With PET-OMAD-S (machine-learned potential), we obtain for trigonal GaBAsSb (P3m1) a wavenumber of the lowest-lying optical phonon at the Brillouin zone centre (negative if imaginary) of 29.28 cm-1. Calculations on rhombohedral ordered GaSe0.5S0.5 (R3m) with PBE+D3(BJ) yield a wavenumber of the lowest-lying optical phonon at the Brillouin zone centre (negative if imaginary) of 62.18 cm-1.